Computed values

With HSE06, we obtain for Hf2Sc2O7 in #12 a calculated band-gap energy of 6.09 eV.
Calculations on AuSr2As in #160 with GW (G0W0 from r2SCAN) yield a calculated band-gap energy of 0.81 eV.
With HSE06+D3(BJ), we obtain for PtSn3S6Se2 in #156 (+1.2% strain applied along the [11-20] axis) a calculated band-gap energy of 0.89 eV.
With HSE06, we obtain for ordered AlP0.2As0.4Sb0.4 in #160 a calculated band-gap energy of 1.24 eV.
Calculations on InB4PSb2As2 in #1 with RS-DDH+SOC yield a calculated band-gap energy of 1.17 eV.
Calculations on Ga4InN2As3 in #160 with optPBE-vdW yield a calculated band-gap energy of 0.00 eV.
Calculations on Pb2ZnSe2Te in P-3m1 with HSE06 yield a calculated band-gap energy of 0.23 eV.
With LDA, we obtain for Sn2S2SeTe in P3m1 a calculated band-gap energy of 0.00 eV.
Calculations on BiCs2YSeS3 in #6 with HLE17 yield a calculated band-gap energy of 2.42 eV.
With r2SCAN+D3(BJ), we obtain for gahnite (zinc aluminate) (-1.5% strain applied along the [111] axis) a calculated band-gap energy of 4.80 eV.
Calculations on K2MgZnAs2 in P-4m2 with HSE06 yield a calculated band-gap energy of 1.36 eV.
With PBEsol, we obtain for TlK2Cl3 in #71 a calculated band-gap energy of 3.82 eV.